Calculated properties

| Formula | Case | Theory | Ionization potential [eV] | lab value |
|---|---|---|---|---|
| cotunnite-type CaF2 | (010) face, 7.1 Å thick layer | GGA-PBEsol | 7.88 | CaF2 (Fm-3m): ionisation energy 11.96 eV (printed as work function, Fermi energy plus half the gap) |